Computed values

N_O in a-In2O3, 4-fold O site, pre-defect In–O distances 2.10/2.18/2.21/2.22 Å
functional: HISS
remark: a learned potential made the glass; not checked against measurements, and a related check on crystals missed; one site in one model
transition level below conduction band (+1/-1): 0.53 eV
transition level above valence band (+1/-1): 2.32 eV

F occupying the oxygen site in underdense a-InGaZnO4 (ρ = 5.53 g cm⁻³), on O site, pre-defect bond distances to Ga/Zn/Zn = 1.85/1.87/1.97 Å
functional: HISS
remark: a learned potential made the glass; not checked against measurements; one site in one model; includes a lasting rearrangement of the glass
transition level below conduction band (+1/-1): -0.68 eV

F on O's site in amorphous Ga2O3, at an O site originally bonded to Ga at 1.83 Å, Ga at 1.91 Å, Ga at 1.92 Å
functional: HSE06 (relaxed in HSE06)
remark: a learned potential made the glass; not checked against measurements; one site in one model; the ion has left its site, so it's more like an interstitial near a neutral vacancy
transition level below conduction band (+1/-1): 0.12 eV

oxygen interstitial (O_i) in amorphous In-Ga oxide with In:Ga = 1:5, site that at defect charge 0 hosts a peroxo group, with two O–Ga bonds of 1.97 and 2.01 Å from one O and two of 1.92 and 2.02 Å from the other
functional: r2SCAN
remark: a learned potential made the glass; not checked against measurements, and a related check on crystals missed; the RPA puts such levels lower in energy; one site in one model
transition level below conduction band (0/-2): 1.07 eV

oxygen interstitial (O_i) in amorphous In-Zn oxide with In:Zn = 1:5, at a site where it rests at charge 0 as a peroxide ion, with O bonded to In at 2.19 Å, Zn at 2.32 Å, and O bonded to Zn at 1.99 Å, Zn at 2.02 Å, In at 2.34 Å
functional: r2SCAN
remark: a learned potential made the glass; not checked against measurements, and a related check on crystals missed; a single hole may be bound too weakly; one site in one model
transition level below conduction band (-1/-2): 0.65 eV
transition level above valence band (-1/-2): 0.27 eV

substitutional N at the O site in a-InGaZnO with In:Ga:Zn = 2:1:1, 4-fold O site, pre-defect In–O distances 2.10/2.17/2.19/2.38 Å
functional: r2SCAN
remark: a learned potential made the glass; not checked against measurements, and a related check on crystals missed; a single hole may be bound too weakly; one site in one model
transition level below conduction band (0/-1): 0.79 eV
transition level above valence band (0/-1): 0.60 eV

substitutional N at the O site in a-InGaZnO with In:Ga:Zn = 3:1:1, site: O, original bonds: O–In 2.06 Å, O–In 2.06 Å, O–In 2.17 Å
functional: DD-PBE0
remark: a learned potential made the glass; not checked against measurements, and a related check on crystals missed; a single hole may be bound too weakly; one site in one model
transition level below conduction band (+1/0): 0.93 eV
transition level below conduction band (0/-1): 0.79 eV
transition level above valence band (+1/0): 2.07 eV
transition level above valence band (0/-1): 2.21 eV

hydrogen interstitial defect in amorphous In-Ga-Zn oxide of metal composition In:Ga:Zn = 3:2:1, structure 2, 174 atoms per cell
functional: r2SCAN
remark: a learned potential made the glass; not checked against measurements; the RPA puts such levels lower in energy
transition level below conduction band (+1/-1, between each charge's most stable site, counting only the hydride at -1): -1.00 eV
transition level below conduction band (+1/-1, between each charge's most stable site): -0.54 eV